Simulation summary

[HSEsol] MgCdSe2 (space group Pna21) (remark: without LO-TO splitting): highest phonon wavenumber at q = 0 (without LO–TO splitting) = 296 1/cm
[r²SCAN] TaZn₂ (space group #194): elastic shear modulus = 105 GPa, elastic modulus (E) = 261 GPa
[r²SCAN] Nb₂V₃Si₄(101̄) slab (space group #14): electron work function = 3.96 eV
[HSE] Rb₂CdSnTe₄ (space group #121): theoretical E_gap = 1.59 eV
[r²SCAN] Zr₁₀NiSnSb₄ (space group #97): cell volume per atom = 21.6 Å³ per atom
[r2SCAN+rVV10] Ba2Zn3F10 (space group C2/m): bulk modulus = 81 GPa
[r2SCAN+rVV10] LaRhSi (space group #198): bulk modulus = 109 GPa
[r2SCAN+U, with HSE06's ε∞] Gd2W2O9 (space group P21/c): total (electronic + ionic) dielectric constant = 27.1
[r2SCAN+DMFT at 600 K with a fixed double counting] Gd₃Co₃Ga (space group #63) (remark: with mostly assumed scattering): paramagnetic DMFT electronic thermal conductivity at 600 K = 16.4 W m-1 K-1
[derived from AMSET without the carriers' screening of phonons (r2SCAN's bands fitted to HSE06's, with spin-orbit coupling), and from the phonons' Boltzmann equation (r2SCAN)] MgSnP2 (space group I-42d): peak p-type ZT at 900 K with the lattice thermal conductivity scaled from 300 K = 0.382
[derived from AMSET without the carriers' screening of phonons (r2SCAN's bands fitted to HSE06's, with spin-orbit coupling), and from the phonons' Boltzmann equation (r2SCAN+rVV10)] Al₂SiTe (space group #122): peak p-type ZT at 600 K with the lattice thermal conductivity scaled from 300 K = 0.198
[r2SCAN+rVV10] CsNd₃Se₄ (space group #194): cell volume per atom = 30.0 Å³ per atom
[DD-r2SCANH with spin-orbit coupling] Ag₃PSe₄ (space group #31): E_g^dir − E_g (DD-r2SCANH) = 0.13 eV
[r²SCAN] Zr₃Cd₂O (space group #213): cell volume per atom = 17.9 Å³ per atom
[HSE06+D3] CsPbI3 (space group Pnma): magnetization M = 0.00 Bohr magnetons per atom
[r2SCAN+rVV10] SnTe₂ (space group #164): elastic shear modulus = 10 GPa, elastic modulus (E) = 25 GPa